Relaxed structures from a DFT study of these cases:
- an O vacancy with added 2 H near the interface of Hf0.5Zr0.5O2/SiO2 on Si(001)
- an O vacancy near the interface of Hf0.5Zr0.5O2/SiO2 on Si(001)

They can include metastable forms and reference structures, such as a clean host or a free molecule. Learned potentials proposed many of the starting structures, and made any amorphous part.

A periodic cell (H6Hf17O129Si122Zr16, charge +3, net moment 1 μB), relaxed in r2SCAN:
290
Lattice="10.8885 0 0 0 10.8885 0 1.0861 -0.355 38.0228" pbc="T T T"
O 2.873 2.745 0.128
O 8.343 8.115 0.202
Si 4.049 3.871 0.285
Si 9.477 9.278 0.284
Si 1.615 1.742 0.405
Si 2.028 7.06 0.398
Si 4.128 9.395 0.419
Si 7.229 6.969 0.499
Si 7.532 1.808 0.571
Si 9.206 3.586 0.6
Si 2.849 0.061 1.619
Si 0.262 8.157 1.569
Si 8.495 0.029 1.734
Si 5.692 2.789 1.66
Si 3.049 5.468 1.743
Si 5.656 8.198 1.748
Si 8.337 5.386 1.81
Si 0.123 2.769 1.854
Si 4.29 1.386 2.98
Si 9.805 6.798 3.009
Si 1.553 9.544 3.008
Si 1.579 4.158 3.078
Si 4.367 6.811 3.138
Si 7.051 9.574 3.055
Si 9.805 1.303 3.2
Si 6.947 4.109 3.165
Si 5.647 0.033 4.399
Si 2.949 2.741 4.397
Si 2.933 8.198 4.405
Si 8.422 8.169 4.39
Si 8.369 2.713 4.459
Si 0.232 5.491 4.46
Si 0.275 10.843 4.512
Si 5.665 5.47 4.552
Si 1.624 1.376 5.805
Si 7 1.366 5.795
Si 4.272 4.085 5.818
Si 9.751 4.096 5.792
Si 1.588 6.848 5.794
Si 7.076 6.839 5.82
Si 9.754 9.501 5.81
Si 4.304 9.55 5.777
Si 8.379 -0.001 7.138
Si 2.969 0.021 7.187
Si 0.231 2.731 7.159
Si 5.657 2.732 7.165
Si 2.926 5.472 7.159
Si 8.41 5.453 7.191
Si 0.224 8.162 7.188
Si 5.678 8.195 7.162
Si 4.33 1.383 8.546
Si 9.733 1.361 8.497
Si 1.578 4.116 8.517
Si 7.021 4.083 8.524
Si 4.309 6.811 8.51
Si 1.587 9.532 8.523
Si 7.042 9.55 8.526
Si 9.763 6.809 8.56
Si 5.708 0.03 9.902
Si 11.073 -0.015 9.864
Si 8.37 2.704 9.89
Si 2.968 2.783 9.874
Si 5.659 5.445 9.888
Si 11.113 5.441 9.921
Si 2.965 8.178 9.887
Si 8.386 8.181 9.906
Si 1.575 1.382 11.116
Si 9.71 4.074 11.238
Si 1.601 6.817 11.249
Si 7.003 6.816 11.236
Si 4.363 9.537 11.222
Si 7.043 1.362 11.32
Si 4.331 4.104 11.304
Si 9.722 9.541 11.295
Si 2.973 0.079 12.451
Si 11.094 2.658 12.511
Si 8.338 5.449 12.598
Si 2.979 5.51 12.647
Si 5.699 8.184 12.648
Si 11.12 8.17 12.611
Si 8.349 -0.033 12.733
Si 5.691 2.731 12.7
Si 1.568 4.047 13.799
Si 1.675 9.592 13.793
Si 9.73 6.801 13.937
Si 4.299 1.305 13.968
Si 9.797 1.319 13.988
Si 7.015 4.131 14.074
Si 4.278 6.924 14.06
Si 7.011 9.483 14.17
Si 2.659 2.494 15.144
Si 10.937 5.196 15.115
Si 0.573 0.167 15.228
Si 8.734 2.981 15.234
Si 3.31 8.761 15.247
Si 5.116 10.397 15.278
Si 5.849 5.786 15.369
Si 8.241 7.84 15.454
O 1.573 1.384 15.646
O 9.849 4.097 15.747
O 7.068 6.77 15.853
H 0.806 5.868 16.195
O 8.15 2.221 16.567
O 3.111 3.176 16.555
H 5.394 -0.068 16.681
O 2.54 8.605 16.726
O 11.283 10.264 16.665
O 5.037 5.448 16.755
O 8.984 8.149 16.906
Si 1.383 9.355 17.589
O 6.468 3.669 17.928
Si 7.818 2.795 18.035
O 1.047 4.033 18.041
O 10.019 5.969 18.05
Si 2.549 3.361 18.055
Si 5.253 4.708 18.164
Si 9.827 7.571 18.156
O 11.275 8.279 18.301
O 9.194 3.525 18.545
Si 10.488 4.522 18.615
O 3.799 4.192 18.722
O 2.145 10.218 18.748
O 2.406 1.965 18.848
O 7.362 1.629 19.039
O 5.863 5.673 19.329
O 8.997 7.869 19.569
Si 2.056 0.649 19.688
O 6.335 10.218 19.974
O 8.882 -0.007 20.243
Si 7.357 0.58 20.232
O 11.373 0.718 20.166
O 10.754 4.712 20.215
Si 6.32 5.394 20.848
Si 10.25 0.014 21.042
O 2.946 0.598 21.039
H 9.725 2.696 21.113
Si 9.158 8.236 21.114
O 7.821 4.862 21.175
O 10.443 9.251 21.341
Hf 5.853 8.959 21.369
O 5.267 4.33 21.516
O 6.3 6.887 21.515
H 9.147 2.596 21.597
O 7.141 1.223 21.692
O 3.165 5.86 21.746
Zr 9.753 4.882 21.826
O 4.013 8.375 21.948
O 7.858 8.807 21.958
O 9.46 6.925 22.066
O 2.867 3.218 22.305
Si 3.868 4.491 22.278
O 1.421 7.772 22.289
Si 2.919 7.288 22.456
O 10.361 0.435 22.595
O 5.266 10.449 22.655
Hf 3.159 1.156 22.924
O 11.281 4.814 23.174
Zr 11.517 9.318 23.341
Zr 7.589 6.838 23.361
O 2.428 10.065 23.424
Hf 6.561 0.962 23.593
O 1.419 1.847 23.72
O 4.925 2.082 23.666
O 6.48 5.209 23.798
O 3.821 4.743 23.921
O 8.868 5.067 23.917
O 8.496 2.17 23.961
O 3.313 7.325 24.117
O 5.871 7.768 24.077
Hf 1.852 3.862 24.25
Zr 4.395 9.32 24.219
Hf 10.397 1.54 24.429
O 8.759 7.554 24.85
O 11.475 7.888 24.802
Zr 10.449 6.064 24.87
O 6.27 10.235 24.906
O 10.741 10.542 24.945
Zr 7.528 3.761 24.99
Hf 5.043 6.048 25.013
O 3.724 0.416 25.122
O 11.039 3.247 25.411
O 1.453 5.551 25.495
O 6.647 1.767 25.574
O 2.744 3.021 25.929
O 5.63 4.146 25.863
Zr 4.643 2.318 25.994
Hf 2.186 7.375 26.11
O 3.738 8.828 26.13
O 6.749 6.313 26.335
O 3.808 6.108 26.587
O 8.614 9.752 26.59
O 9.815 6.035 26.709
Zr 6.786 10.623 26.824
O 1.448 0.822 26.943
O 9.903 1.471 26.879
O 8.05 3.789 26.896
Hf 8.308 7.626 26.88
O 1.297 9.142 27.001
Hf 10.498 10.375 26.977
Zr 3.015 10.517 27.02
Hf 1.015 2.77 27.291
O 4.819 0.742 27.419
O 6.529 8.766 27.638
Zr 6.528 4.901 27.879
O 5.053 3.347 28.135
O 9.978 8.002 28.127
O 7.383 1.086 28.227
O 1.92 6.916 28.152
O 10.427 3.939 28.266
Hf 8.909 2.498 28.392
O 2.378 3.777 28.394
Zr 3.346 5.554 28.592
O 8.03 6.191 28.593
Hf 9.955 5.87 28.878
O 5.257 6.314 28.928
O 2.78 9.751 28.998
O 10.613 10.406 29.002
Zr 0.84 8.543 29.136
Zr 5.709 1.788 29.297
O 0.961 1.917 29.396
O 7.343 3.466 29.412
Hf 5.821 8.275 29.492
O 5.501 10.449 29.755
O 3.791 1.497 29.929
O 11.095 6.935 30.214
O 9.301 1.922 30.296
Hf 2.415 2.954 30.315
O 3.002 5.061 30.469
O 7.424 8.159 30.478
Hf 3.689 10.367 30.621
Zr 10.921 0.556 30.728
O 9.573 4.72 30.794
O 4.433 8.442 30.945
O 11.767 9.387 31.029
O 5.845 2.594 31.289
Zr 7.944 3.293 31.47
O 2.025 0.896 31.668
O 1.063 3.702 31.696
Si 10.597 4.527 32.029
Si 7.741 8.413 32.047
O 7.101 4.992 32.137
O 3.495 3.342 32.198
O 2.422 7.219 32.348
O 9.199 7.853 32.322
Hf 11.186 7.878 32.296
O 9.896 0.193 32.406
O 7.506 9.976 32.352
Si 4.871 2.616 32.607
Zr 2.54 5.182 32.597
O 7.777 1.728 32.66
O 11.25 5.82 32.725
O 3.253 9.85 32.751
O 4.346 1.102 32.936
O 6.518 7.628 32.871
Si 8.397 0.284 33.011
Si 2.815 0.497 33.07
O 9.768 3.605 33.113
O 4.756 5.961 33.05
Hf 4.085 7.959 33.067
Si 6.406 5.967 33.197
O 5.477 3.341 33.93
O 11.217 8.759 34.048
O 1.981 0.794 34.378
O 2.456 5.23 34.538
O 8.221 0.093 34.619
O 7.223 5.845 34.594
Si 10.001 3.448 34.789
O 3.433 7.641 34.907
O 11.529 2.888 35.108
O 8.798 2.523 35.3
O 9.672 4.927 35.336
O 9.282 7.484 35.334
O 3.505 2.576 35.386
Si 1.981 1.975 35.511
Si 5.13 2.836 35.468
Si 10.768 8.17 35.481
O 6.206 1.605 35.623
Si 8.522 6.069 35.564
Si 2.461 6.49 35.565
Si 7.814 1.271 35.653
O 11.842 7.013 35.831
O 5.45 3.85 36.703
O 10.822 9.255 36.711
O 1.889 1.291 36.974
O 2.891 5.911 37.013
O 8.189 0.809 37.141
O 7.908 5.99 37.062
H 5.859 9.608 37.226
H 10.768 3.648 37.286
O 4.127 7.905 37.973

A periodic cell (H6Hf17O129Si122Zr16, charge +3, net moment 1 μB), relaxed in r2SCAN:
290
Lattice="10.8885 0 0 0 10.8885 0 1.0861 -0.355 38.0228" pbc="T T T"
O 2.876 2.721 0.127
O 8.349 8.093 0.209
Si 4.047 3.853 0.291
Si 9.476 9.263 0.292
Si 1.613 1.725 0.404
Si 2.027 7.042 0.397
Si 4.133 9.373 0.422
Si 7.229 6.955 0.512
Si 7.53 1.792 0.574
Si 9.206 3.567 0.605
Si 2.85 0.04 1.616
Si 0.265 8.138 1.571
Si 8.492 0.011 1.736
Si 5.692 2.77 1.665
Si 3.045 5.448 1.744
Si 8.338 5.365 1.815
Si 5.657 8.179 1.758
Si 0.124 2.748 1.858
Si 4.293 1.361 2.98
Si 9.811 6.774 3.011
Si 1.559 9.521 3.01
Si 1.583 4.134 3.08
Si 4.369 6.785 3.14
Si 7.056 9.551 3.062
Si 9.809 1.279 3.202
Si 6.951 4.085 3.17
Si 5.65 0.008 4.402
Si 2.953 2.715 4.397
Si 8.428 8.143 4.392
Si 2.938 8.171 4.406
Si 8.374 2.686 4.462
Si 0.236 5.464 4.462
Si 0.28 10.817 4.512
Si 5.668 5.444 4.555
Si 1.632 1.346 5.805
Si 7.008 1.335 5.797
Si 4.28 4.053 5.819
Si 9.76 4.065 5.794
Si 1.597 6.817 5.795
Si 7.084 6.809 5.821
Si 4.313 9.519 5.779
Si 9.764 9.47 5.811
Si 8.388 -0.035 7.139
Si 2.978 -0.012 7.186
Si 0.24 2.699 7.16
Si 5.665 2.7 7.165
Si 2.935 5.44 7.16
Si 8.418 5.421 7.191
Si 0.233 8.129 7.188
Si 5.688 8.163 7.163
Si 4.344 1.346 8.546
Si 9.745 1.325 8.497
Si 7.032 4.047 8.523
Si 1.591 4.08 8.518
Si 4.323 6.774 8.51
Si 1.599 9.495 8.521
Si 7.056 9.512 8.528
Si 9.776 6.772 8.559
Si 11.085 -0.055 9.863
Si 5.723 -0.007 9.902
Si 2.982 2.744 9.872
Si 8.381 2.667 9.887
Si 5.673 5.406 9.889
Si 11.124 5.403 9.921
Si 2.978 8.141 9.885
Si 8.4 8.139 9.907
Si 1.591 1.34 11.111
Si 9.721 4.032 11.236
Si 1.617 6.779 11.245
Si 7.023 6.768 11.24
Si 4.383 9.495 11.218
Si 7.061 1.322 11.322
Si 4.35 4.059 11.303
Si 9.737 9.498 11.294
Si 2.992 0.037 12.443
Si 11.105 2.611 12.502
Si 8.354 5.398 12.611
Si 2.994 5.466 12.636
Si 5.721 8.141 12.645
Si 11.137 8.127 12.61
Si 8.366 -0.077 12.734
Si 5.711 2.689 12.705
Si 1.578 4.003 13.78
Si 1.7 9.548 13.784
Si 9.754 6.751 13.938
Si 4.318 1.256 13.963
Si 9.824 1.267 13.987
Si 4.304 6.869 14.046
Si 7.038 4.072 14.097
Si 7.032 9.438 14.172
Si 2.678 2.46 15.123
Si 10.958 5.141 15.116
Si 0.611 0.124 15.226
Si 3.33 8.695 15.227
Si 8.765 2.912 15.254
Si 5.128 10.344 15.275
Si 5.872 5.743 15.371
Si 8.269 7.795 15.453
O 1.6 1.35 15.647
O 9.875 4.04 15.752
O 7.092 6.729 15.844
H 0.837 5.807 16.193
O 3.135 3.187 16.51
O 8.221 2.13 16.597
H 5.401 -0.121 16.68
O 2.545 8.498 16.692
O 11.327 10.211 16.658
O 5.061 5.438 16.766
O 9.014 8.092 16.907
Si 1.421 9.279 17.568
O 6.501 3.611 17.827
Si 7.847 2.747 18.039
Si 2.592 3.326 18.021
O 1.082 3.977 18.05
O 10.065 5.912 18.049
Si 5.304 4.65 18.145
Si 9.854 7.511 18.159
O 11.295 8.239 18.308
O 9.213 3.487 18.56
Si 10.523 4.466 18.629
O 2.476 1.894 18.749
O 3.851 4.134 18.708
O 2.242 10.135 18.694
O 7.334 1.646 19.099
O 5.971 5.565 19.32
Si 2.105 0.589 19.593
O 9.009 7.787 19.568
O 11.401 0.626 19.989
O 6.343 10.202 20.038
O 8.896 -0.022 20.195
O 10.802 4.656 20.224
Si 7.377 0.561 20.261
Si 10.307 -0.058 20.905
Si 6.407 5.342 20.851
O 2.945 0.597 20.978
Si 9.195 8.159 21.111
O 7.89 4.798 21.25
O 10.473 9.192 21.257
Hf 5.892 8.926 21.429
O 5.316 4.323 21.531
O 6.361 6.859 21.471
O 7.197 1.17 21.75
O 3.211 5.888 21.712
Zr 9.868 4.753 21.874
O 4.032 8.385 21.907
O 7.912 8.776 21.962
O 9.492 6.884 22.1
O 2.898 3.255 22.264
Si 3.902 4.518 22.252
O 1.456 7.816 22.254
Si 2.942 7.307 22.429
O 10.495 0.363 22.456
H 10.16 2.849 22.453
O 5.184 10.504 22.662
Hf 3.229 1.163 22.84
H 8.467 2.332 22.858
O 11.406 5.034 23.203
Zr 7.643 6.824 23.329
Zr 11.537 9.341 23.295
O 2.447 10.1 23.418
Hf 6.467 0.942 23.627
O 1.549 1.876 23.701
O 4.908 2.139 23.659
O 8.351 2.154 23.816
O 6.487 5.242 23.817
O 3.841 4.793 23.898
O 8.895 5.027 23.965
O 5.88 7.814 23.983
Hf 10.529 1.643 24.122
O 3.315 7.357 24.101
Hf 1.894 3.933 24.232
Zr 4.375 9.349 24.24
O 8.749 7.568 24.845
O 11.476 7.94 24.783
O 10.734 -0.187 24.87
Zr 10.453 6.108 24.867
O 6.258 10.239 24.936
Zr 7.47 3.833 25.042
Hf 5.044 6.116 25.002
O 3.759 0.442 25.144
O 11.031 3.241 25.315
O 6.663 1.815 25.562
O 1.44 5.574 25.564
O 2.744 3.081 25.921
O 5.598 4.194 25.868
Zr 4.617 2.355 26.026
Hf 2.168 7.413 26.114
O 3.732 8.85 26.141
O 6.736 6.353 26.331
O 3.806 6.155 26.575
O 8.653 9.805 26.589
O 9.805 6.084 26.718
Zr 6.82 -0.228 26.851
O 1.486 0.885 26.944
O 8.017 3.842 26.924
Hf 8.318 7.659 26.883
Hf 10.529 10.521 26.923
O 9.943 1.577 27.027
O 1.271 9.201 26.982
Zr 3.024 10.546 27.038
Hf 0.962 2.82 27.257
O 4.83 0.773 27.432
O 6.551 8.813 27.652
Zr 6.494 4.957 27.908
O 5.03 3.37 28.126
O 1.907 6.971 28.146
O 7.382 1.142 28.239
O 9.934 7.994 28.188
O 10.415 4.008 28.271
O 2.341 3.806 28.383
Hf 8.899 2.58 28.456
Zr 3.304 5.584 28.579
O 7.993 6.225 28.601
Hf 9.927 5.923 28.905
O 5.218 6.356 28.927
O 2.769 9.78 29.003
O 10.601 10.432 28.968
Zr 11.689 8.587 29.125
Zr 5.694 1.821 29.306
O 0.922 1.953 29.401
O 7.295 3.519 29.446
Hf 5.804 8.31 29.499
O 5.49 10.481 29.761
O 3.769 1.526 29.924
O 11.104 6.961 30.227
O 9.272 1.964 30.337
Hf 2.386 2.981 30.303
O 2.99 5.086 30.457
O 7.394 8.168 30.496
Hf 3.675 10.399 30.628
Zr 10.897 0.574 30.715
O 9.541 4.754 30.809
O 4.426 8.478 30.957
O 11.73 9.42 31.021
O 5.823 2.606 31.304
Zr 7.913 3.319 31.507
O 1.996 0.918 31.662
O 1.041 3.739 31.689
Si 10.574 4.554 32.036
Si 7.719 8.433 32.062
O 3.469 3.365 32.194
O 7.076 5.022 32.155
O 2.404 7.244 32.345
O 9.18 7.876 32.326
Hf 11.168 7.903 32.293
O 9.877 0.211 32.398
O 7.485 9.999 32.352
Si 4.838 2.633 32.612
Zr 2.518 5.208 32.59
O 7.754 1.747 32.686
O 11.227 5.847 32.735
O 3.214 9.869 32.749
O 4.31 1.117 32.929
O 6.499 7.655 32.897
Si 8.382 0.3 33.015
Si 2.777 0.515 33.067
O 9.752 3.623 33.121
O 4.734 5.987 33.056
Hf 4.061 7.984 33.076
Si 6.381 5.994 33.216
O 5.451 3.351 33.935
O 11.2 8.768 34.055
O 1.948 0.81 34.377
O 2.44 5.24 34.53
O 8.218 0.097 34.623
O 7.197 5.861 34.612
Si 9.986 3.459 34.798
O 3.408 7.654 34.912
O 11.514 2.903 35.118
O 8.787 2.529 35.307
O 9.652 4.936 35.344
O 9.263 7.492 35.342
O 3.49 2.577 35.39
Si 1.964 1.983 35.518
Si 5.116 2.836 35.472
Si 10.752 8.173 35.486
O 6.195 1.607 35.616
Si 8.502 6.078 35.576
Si 2.442 6.493 35.564
Si 7.804 1.274 35.655
O 11.822 7.01 35.831
O 5.442 3.844 36.71
O 10.814 9.252 36.72
O 1.879 1.288 36.976
O 2.877 5.905 37.008
O 8.177 0.806 37.141
O 7.894 5.987 37.074
H 5.867 9.583 37.23
H 10.765 3.634 37.292
O 4.135 7.88 37.974

A periodic cell (H6Hf17O129Si122Zr16, charge +2), relaxed in r2SCAN:
290
Lattice="10.8885 0 0 0 10.8885 0 1.0861 -0.355 38.0228" pbc="T T T"
O 2.864 2.724 0.109
O 8.331 8.102 0.186
Si 4.037 3.853 0.299
Si 9.465 9.266 0.295
Si 1.605 1.727 0.41
Si 2.011 7.045 0.407
Si 4.112 9.375 0.422
Si 7.215 6.963 0.513
Si 7.518 1.792 0.578
Si 9.188 3.567 0.607
Si 2.832 0.042 1.611
Si 0.246 8.14 1.562
Si 8.479 0.011 1.731
Si 5.676 2.769 1.656
Si 3.032 5.45 1.738
Si 5.639 8.183 1.749
Si 0.111 2.751 1.849
Si 8.319 5.372 1.804
Si 4.274 1.365 2.979
Si 9.79 6.78 3.01
Si 1.539 9.524 3.006
Si 1.563 4.14 3.081
Si 4.352 6.79 3.138
Si 7.035 9.557 3.06
Si 9.792 1.285 3.198
Si 6.933 4.09 3.161
Si 5.627 0.012 4.391
Si 2.931 2.719 4.384
Si 8.352 2.692 4.443
Si 8.406 8.148 4.379
Si 2.917 8.175 4.391
Si 5.651 5.448 4.541
Si 0.216 5.472 4.451
Si 0.26 10.822 4.5
Si 6.983 1.348 5.784
Si 1.609 1.352 5.797
Si 4.257 4.061 5.809
Si 9.733 4.073 5.783
Si 1.572 6.83 5.788
Si 7.061 6.816 5.814
Si 4.285 9.525 5.771
Si 9.738 9.479 5.802
Si 8.361 -0.021 7.114
Si 0.211 2.705 7.136
Si 5.638 2.706 7.149
Si 2.91 5.45 7.136
Si 5.659 8.168 7.142
Si 2.949 -0.006 7.171
Si 8.392 5.428 7.174
Si 0.208 8.14 7.173
Si 9.717 1.334 8.481
Si 4.312 1.353 8.535
Si 1.562 4.09 8.491
Si 7.001 4.056 8.511
Si 4.289 6.786 8.496
Si 9.748 6.784 8.545
Si 1.569 9.506 8.518
Si 7.024 9.529 8.5
Si 11.054 -0.039 9.848
Si 2.942 2.754 9.842
Si 5.688 -0.009 9.877
Si 8.35 2.672 9.863
Si 5.636 5.417 9.864
Si 11.103 5.411 9.889
Si 2.946 8.147 9.872
Si 8.368 8.167 9.869
Si 1.555 1.36 11.104
Si 9.701 4.041 11.202
Si 1.581 6.782 11.234
Si 6.982 6.807 11.194
Si 4.345 9.505 11.214
Si 7.025 1.319 11.295
Si 4.3 4.072 11.274
Si 9.7 9.515 11.278
Si 2.955 0.052 12.425
Si 11.067 2.63 12.493
Si 8.341 5.45 12.515
Si 5.657 2.686 12.645
Si 2.954 5.469 12.629
Si 5.681 8.142 12.635
Si 11.098 8.139 12.582
Si 8.323 -0.071 12.721
Si 1.537 4.014 13.797
Si 1.657 9.556 13.765
Si 7.008 4.123 13.939
Si 9.707 6.77 13.912
Si 4.28 1.272 13.953
Si 9.771 1.285 13.981
Si 4.264 6.865 14.052
Si 6.991 9.435 14.171
Si 2.625 2.444 15.117
Si 8.688 3.004 15.126
Si 10.901 5.17 15.103
Si 0.55 0.115 15.203
Si 3.288 8.706 15.211
Si 5.857 5.694 15.303
Si 5.085 10.35 15.257
Si 8.211 7.771 15.445
O 1.552 1.326 15.639
O 9.789 4.085 15.736
O 7.038 6.696 15.854
H 0.725 5.842 16.217
O 7.949 2.327 16.437
O 3.049 3.126 16.546
O 11.258 10.199 16.641
H 5.347 -0.118 16.668
O 5.119 5.169 16.681
O 2.507 8.519 16.686
O 8.963 8.034 16.913
Si 1.365 9.283 17.551
Si 7.712 2.693 17.958
Si 2.445 3.289 18.025
O 0.93 3.927 18.006
Si 5.151 4.573 18.155
O 10.002 5.907 18.209
Si 9.807 7.514 18.183
O 6.281 3.396 18.251
O 11.257 8.221 18.292
O 8.991 3.548 18.537
O 3.666 4.164 18.707
Si 10.412 4.412 18.666
O 2.162 10.143 18.695
O 7.565 1.315 18.787
O 2.333 1.897 18.824
O 5.753 5.642 19.246
Si 1.933 0.566 19.621
O 8.966 7.883 19.577
O 11.179 0.545 19.863
H 8.147 4.299 19.985
O 6.379 10.153 20.009
Si 7.28 0.587 20.157
O 10.665 4.355 20.265
Si 6.27 5.33 20.733
O 8.703 0.252 20.837
O 7.773 4.599 20.841
Si 10.258 -0.015 21.028
O 2.706 0.563 21.045
H 6.132 2.367 21.183
Si 9.171 8.106 21.151
O 10.365 9.226 21.347
O 6.662 1.575 21.369
Hf 5.917 8.849 21.4
O 5.26 4.253 21.46
O 6.407 6.754 21.467
O 3.225 5.887 21.7
O 4.068 8.353 21.887
O 9.411 6.774 22.05
O 7.884 8.705 22.014
Zr 10.097 4.53 22.099
O 2.837 3.236 22.245
Si 3.85 4.489 22.242
O 1.483 7.874 22.233
Si 2.947 7.31 22.431
O 10.796 0.425 22.467
O 5.436 10.39 22.643
Hf 3.164 1.164 22.904
O 0.668 5.224 23.184
Zr 0.718 9.404 23.342
Zr 7.697 6.825 23.386
O 2.571 10.06 23.469
O 4.95 2.082 23.573
Hf 6.553 0.964 23.669
O 8.367 2.081 23.841
O 6.563 5.18 23.757
O 1.626 1.815 23.906
O 3.854 4.738 23.875
O 8.979 5.015 23.95
O 5.911 7.762 23.988
Hf 10.426 1.771 24.071
O 3.353 7.331 24.089
Hf 1.844 3.879 24.24
Zr 4.467 9.337 24.246
O 10.731 -0.211 24.844
O 11.537 7.936 24.793
Zr 10.5 6.133 24.924
O 8.808 7.578 24.875
O 6.324 10.242 24.948
Zr 7.541 3.744 24.992
Hf 5.077 6.044 24.967
O 3.837 0.46 25.163
O 11.005 3.285 25.348
O 6.615 1.781 25.578
O 1.46 5.571 25.618
O 5.653 4.161 25.825
O 2.757 3.116 25.954
Zr 4.614 2.363 26.07
Hf 2.233 7.403 26.108
O 3.796 8.847 26.131
O 6.774 6.345 26.296
O 3.87 6.129 26.557
O 8.678 9.801 26.633
O 9.817 6.079 26.75
Zr 6.847 -0.235 26.879
O 1.532 0.885 26.946
O 8.047 3.807 26.892
Hf 8.339 7.661 26.914
Hf 10.576 10.535 26.868
O 1.316 9.193 26.976
Zr 3.058 10.534 27.037
O 9.986 1.575 27.064
Hf 0.984 2.815 27.268
O 4.845 0.768 27.469
O 6.564 8.8 27.662
Zr 6.527 4.947 27.861
O 5.049 3.367 28.101
O 1.987 6.99 28.149
O 7.403 1.145 28.246
O 9.953 7.975 28.215
O 10.435 4.011 28.292
O 2.355 3.802 28.405
Hf 8.925 2.581 28.461
Zr 3.341 5.57 28.58
O 7.999 6.216 28.595
Hf 9.94 5.917 28.932
O 5.252 6.341 28.918
O 10.644 10.418 28.95
O 2.806 9.786 29.004
Zr 0.832 8.585 29.117
Zr 5.714 1.821 29.313
O 0.941 1.949 29.407
O 7.308 3.52 29.437
Hf 5.812 8.291 29.504
O 5.521 10.486 29.78
O 3.792 1.534 29.933
O 11.149 6.947 30.224
O 9.291 1.965 30.339
Hf 2.4 2.978 30.317
O 3.031 5.083 30.461
O 7.406 8.154 30.494
Hf 3.702 10.403 30.634
Zr 10.914 0.558 30.697
O 9.55 4.762 30.82
O 4.44 8.475 30.96
O 11.756 9.413 31.016
O 5.834 2.616 31.307
Zr 7.926 3.319 31.505
O 2.011 0.915 31.659
O 1.053 3.752 31.687
Si 10.585 4.56 32.047
Si 7.736 8.426 32.059
O 3.476 3.361 32.206
O 7.086 5.021 32.151
O 2.419 7.247 32.35
O 9.199 7.869 32.309
Hf 11.189 7.906 32.295
O 7.501 9.991 32.347
O 9.889 0.198 32.383
Si 4.849 2.634 32.617
Zr 2.533 5.211 32.593
O 7.768 1.739 32.671
O 11.239 5.851 32.744
O 3.23 9.868 32.752
O 4.324 1.113 32.921
O 6.516 7.652 32.896
Si 8.399 0.295 33.008
Si 2.789 0.514 33.066
O 9.761 3.625 33.123
O 4.746 5.988 33.056
Hf 4.074 7.984 33.087
Si 6.394 5.991 33.215
O 5.462 3.35 33.938
O 11.202 8.775 34.051
O 1.955 0.809 34.372
O 2.455 5.242 34.529
O 8.229 0.098 34.614
O 7.207 5.854 34.608
Si 9.992 3.459 34.804
O 3.418 7.652 34.915
O 11.522 2.902 35.111
O 8.788 2.527 35.297
O 9.658 4.936 35.345
O 9.267 7.491 35.327
O 3.496 2.572 35.378
Si 1.969 1.98 35.519
Si 5.122 2.833 35.479
Si 10.753 8.177 35.485
O 6.2 1.6 35.607
Si 8.508 6.079 35.58
Si 2.447 6.493 35.57
Si 7.81 1.27 35.654
O 11.825 7.011 35.812
O 5.444 3.841 36.711
O 10.814 9.253 36.716
O 1.877 1.284 36.971
O 2.868 5.903 37.011
O 8.182 0.804 37.135
O 7.888 5.992 37.069
H 5.846 9.585 37.228
H 10.74 3.62 37.285
O 4.114 7.884 37.966
